{"formula": "lanthanum zirconate pyrochlore", "case": "+2% biaxial strain in the (001) plane", "xc": "DFT (LDA)", "computed smallest direct gap [eV]": 3.818}
{"formula": "Ti3AuIn2", "sg": "P4/mmm, #123", "case": "+3% biaxial strain in the (001) plane, other dimensions held", "xc": "DFT-r2SCAN", "mean distance to the nearest neighbour [Å]": 2.959, "shortest distance from In to its first shell of neighbours [Å]": 3.053, "longest distance from In to its first shell of neighbours [Å]": 3.069}
{"formula": "D022 NbAl3", "sg": "I4/mmm", "xc": "rev-vdW-DF2", "computed band gap [eV]": 0.00, "measured": "NbAl3 (phase not stated): band gap = 0 eV (metallic, no gap)"}
{"formula": "Na3CrH6", "sg": "C2/m, #12", "case": "-1% biaxial strain in the (001) plane", "xc": "DFT-HSE06", "volume [Å³/atom]": 11.2}
{"formula": "La2Pt8NiPd", "sg": "P6/mmm", "case": "-2% biaxial strain in the (10-10) plane", "xc": "PET-OMAD-S (machine-learned potential)", "volume [Å³/atom]": 17.6}
{"formula": "CaMg5AlGa", "sg": "C2/c, #15", "xc": "OFR2", "computed band gap [eV]": 0.00}
{"formula": "GaSeS", "sg": "P1, #1", "xc": "rMGGAC", "computed smallest direct gap [eV]": 1.913}
{"formula": "Sr2HfSnO6", "sg": "C2/m, #12", "case": "at 10 GPa", "xc": "DFT-r2SCAN", "computed smallest direct gap [eV]": 5.468}
{"formula": "C16H11IO", "sg": "P1, #1", "xc": "r²SCAN+D3(BJ)", "hole mass (harmonic mean over directions) [m_e]": 2.422}
{"formula": "Co4NiCu3", "sg": "R-3m, #166", "xc": "EAM (force field)", "volume [Å³/atom]": 11.3}
{"formula": "ReAu3Cu", "sg": "C2/c", "xc": "DFT-HSE06", "computed band gap [eV]": 0.00}
{"formula": "In3Al2AsSb4", "sg": "C2", "xc": "r²SCAN+D3(BJ)", "remark": "doubtful: it includes the strain energy of another functional's geometry", "formation energy [eV/atom]": -0.27}
{"formula": "ordered In0.4Ga0.6As", "sg": "Imm2, #44", "case": "+3% biaxial strain in the (001) plane", "xc": "DFT-r2SCAN", "lattice constant a [Å]": 4.251, "lattice constant b [Å]": 21.34, "lattice constant c [Å]": 5.660, "density [g/cm³]": 5.260, "mean distance to the nearest neighbour [Å]": 2.510, "shortest distance from As to its first shell of neighbours [Å]": 2.480}
{"formula": "Pb2CGe", "sg": "R3m, #160", "case": "-1.5% uniaxial strain along [0001]", "xc": "DFT-r2SCAN", "volume [Å³/atom]": 25.0}
{"formula": "Sc4HfTaCo6", "sg": "I4/mmm, #139", "xc": "DFT-HSE06", "density of states within about 0.4 eV of the Fermi level [states/eV per atom]": 0.323, "spin polarisation near the Fermi level [%]": 37.30, "largest spin moment on one atom [μB]": 1.579}
{"formula": "BaCo2Si", "sg": "P63/mmc, #194", "case": "-2.4% biaxial strain in the (0001) plane", "xc": "DFT (LDA)", "net magnetic moment [μB/atom]": 0.00}
{"formula": "Ti2NbTe4", "sg": "C2/m, #12", "case": "+2.25% biaxial strain in the (001) plane, other dimensions held", "xc": "PET-OMat-S (machine-learned potential)", "energy relative to the unstrained cell [meV/atom]": 9.263, "mean in-plane stress, positive in tension [GPa]": 2.485}
{"formula": "Sr2CaB2Se6", "sg": "C2/m, #12", "xc": "DFT (LDA)", "hole mass (harmonic mean over directions) [m_e]": 0.536}
{"formula": "In4GaAs3Bi2", "sg": "Imm2", "xc": "DFT (LDA)", "density of states within about 0.2 eV of the Fermi level [states/eV per atom]": 0.494}
{"formula": "Ag2CdSiSe2Te2", "sg": "Fmm2, #42", "case": "+1% biaxial strain in the (001) plane", "xc": "TM", "computed band gap [eV]": 0.23}
{"formula": "AgSc3As2Te2", "sg": "P-4m2, #115", "xc": "DFT-HSE06", "computed band gap [eV]": 1.58}
{"formula": "C6H14N2", "sg": "P21/c", "case": "+2.25% biaxial strain in the (001) plane, other dimensions held", "xc": "r²SCAN+D3(BJ)", "mean electron effective mass [m_e]": 1.32}
{"formula": "PdNb2O6", "sg": "C2/m, #12", "case": "on the lattice of CuNb2O6", "xc": "DFT-HSE06", "mean distance to the nearest neighbour [Å]": 1.856, "mean distance from the Pd site to its 2 nearest neighbours [Å]": 1.951}
{"formula": "Mg5Ir6Al", "sg": "Immm, #71", "xc": "mBEEF", "density of states within about 0.4 eV of the Fermi level [states/eV per atom]": 0.699}
{"formula": "ZrSn2S3Se3", "sg": "Cm, #8", "xc": "SCAN0", "computed band gap [eV]": 1.93}
{"formula": "Pd3Se4", "sg": "C2/m", "case": "-1.5% uniaxial strain along [100]", "xc": "WC", "density of states within about 0.2 eV of the Fermi level [states/eV per atom]": 0.466}
{"formula": "MgZnGa", "sg": "I4mm, #107", "xc": "DFT-HSE06", "computed band gap [eV]": 0.00}
{"formula": "ordered Zr0.8Ti0.2Se", "sg": "C2/m, #12", "xc": "DFT-r2SCAN", "formation energy [eV/atom]": -1.25}
{"formula": "LiCrS2", "sg": "C2/m", "xc": "LDA (VWN)", "net magnetic moment [μB/atom]": 0.00}
{"formula": "V2InO6", "sg": "C2/m, #12", "xc": "PET-OMat-S (machine-learned potential)", "lowest optical phonon at the zone centre (negative if imaginary) [cm⁻¹]": -527.5}
{"formula": "Ti3VS6Se2", "sg": "P3m1, #156", "xc": "HSEsol", "largest spin moment on one atom [μB]": 1.185}
{"formula": "ordered Cs0.5K0.5Te0.5Se0.5", "sg": "P3m1, #156", "xc": "DFT-r2SCAN", "formation energy [eV/atom]": -1.08}